Calculated properties

| Crystal | Case | Theory | Remark | Bond length O-Mo [Å] | Bond length O-Pd (to the surface) [Å] | Height above the adsorbate-free surface's top heavy atom [Å] |
|---|---|---|---|---|---|---|
| clean Pd(111) | O atom (bonded to Mo, and to Pd of the surface) of intact adsorbed MoO2Cl2, surface concentration Γ = 0.95 nm⁻² | r²SCAN+rVV10 | at best metastable, as a reacted form is lower | 1.73 | 2.24 | 2.3 |